reaction C6H6* → CHCHCHCHCHCH* on Rh(111) / rev-vdW-DF2 / d(C–C) at the saddle point for the bond being cleaved: 2.04 Å / abs(ν_imag) at the TS, rigid slab: 492 1/cm / net QTAIM charge on the adsorbate in the transition state: -0.29 e / zero-point vibrational energy correction to the forward reaction barrier: -0.10 eV
the reaction CHCHC* → CHC* + CH* on Ir(211) / rev-vdW-DF2 / d(C–C) at the saddle point for the bond being cleaved: 2.07 Å / abs(ν_imag) at the TS, rigid slab: 355 1/cm / net QTAIM charge on the adsorbate in the transition state: -0.66 e / zero-point vibrational energy correction to the forward reaction barrier: -0.09 eV
ring-opening step cyclo[CH(O)CHCHCHCH]* -> CHCHCHCH(CH)O* on the Mo(111) surface / rev-vdW-DF2 / d(C–C) at the saddle point for the bond being cleaved: 2.15 Å / abs(ν_imag) at the TS, rigid slab: 351 1/cm / net QTAIM charge on the adsorbate in the transition state: -1.91 e / zero-point vibrational energy correction to the forward reaction barrier: -0.10 eV
CCHCHC* → 2 CHC* on Ru(10-15) / rev-vdW-DF2 / d(C–C) at the saddle point for the bond being cleaved: 1.94 Å / abs(ν_imag) at the TS, rigid slab: 554 1/cm / net QTAIM charge on the adsorbate in the transition state: -1.29 e / zero-point vibrational energy correction to the forward reaction barrier: -0.10 eV